{"compound": "ordered HfS₀.₅Se₁.₅", "space_group": "Pm", "method": "r2SCAN meta-GGA", "direction-averaged hole mass mh (harmonic mean) [m₀]": 0.291}
{"compound": "TlNbO₃ (thallium niobate)", "space_group": "R3m", "method": "DFT (PBEsol)", "direction-averaged hole mass mh (harmonic mean) [m₀]": 0.481, "second-order elastic constant C11 [GPa]": 197.0, "second-order elastic constant C12 [GPa]": 83.25, "second-order elastic constant C13 [GPa]": 57.06, "second-order elastic constant C33 [GPa]": 192.5}
{"compound": "Hg1 O6 Sn2 Zn1", "space_group": "R3", "method": "DFT (PBEsol)", "direction-averaged hole mass mh (harmonic mean) [m₀]": 1.725, "Hill-averaged shear modulus GH [GPa]": 72.70, "aggregate Young's modulus Y (VRH) [GPa]": 191.0, "second-order elastic constant C11 [GPa]": 300.7, "second-order elastic constant C12 [GPa]": 142.5}
{"compound": "P₂S₃ (diphosphorus trisulfide)", "space_group": "Pnma", "method": "SCAN+rVV10", "direction-averaged hole mass mh (harmonic mean) [m₀]": 0.644}
{"compound": "Br2 P1 Sb1 Sr4", "space_group": "I4̄m2", "method": "GLLB-SC", "direction-averaged hole mass mh (harmonic mean) [m₀]": 0.792}
{"compound": "Bi3 Cs1 Mg4", "space_group": "P4/mmm", "method": "DFT-LDA", "direction-averaged hole mass mh (harmonic mean) [m₀]": 0.123}
{"compound": "Ag2 Ba1 F8 Ti1", "space_group": "P2/m", "method": "DFT (PBEsol)", "remark": "doubtful", "direction-averaged hole mass mh (harmonic mean) [m₀]": 5.390}
{"compound": "Ir1 Li1 Te2", "space_group": "P6₃/mmc", "method": "r2SCAN meta-GGA", "direction-averaged hole mass mh (harmonic mean) [m₀]": 0.501}
{"compound": "Ba1 Se1 Sr1 Te1", "space_group": "R3m", "method": "v2-sregTM", "direction-averaged hole mass mh (harmonic mean) [m₀]": 0.487}
{"compound": "Cd1 Cl6 Na1 Rb1 Sn1", "space_group": "R3", "method": "r²SCAN+rVV10", "direction-averaged hole mass mh (harmonic mean) [m₀]": 1.187}
{"compound": "Sn5PbO8", "space_group": "P-1", "method": "r2SCAN meta-GGA", "direction-averaged hole mass mh (harmonic mean) [m₀]": 0.885}
{"compound": "Al7 P1 Sb6", "space_group": "I4̄m2", "method": "r2SCAN meta-GGA", "direction-averaged hole mass mh (harmonic mean) [m₀]": 0.224}
{"compound": "O1 Se5 Zn6", "space_group": "Pm", "method": "AM05", "direction-averaged hole mass mh (harmonic mean) [m₀]": 0.197}
{"compound": "La₂Hf₂O₇ (lanthanum hafnium oxide)", "space_group": "C2/m", "method": "r2SCAN meta-GGA", "remark": "doubtful", "direction-averaged hole mass mh (harmonic mean) [m₀]": 1.819}
{"compound": "As2 Ca3 P1 Rb1 Zn1", "space_group": "Pmm2", "method": "PBEsol+D3(BJ)+U", "remark": "doubtful", "direction-averaged hole mass mh (harmonic mean) [m₀]": 0.442}
{"compound": "In3PO7", "space_group": "R3m", "method": "AM05", "remark": "doubtful", "direction-averaged hole mass mh (harmonic mean) [m₀]": 3.039}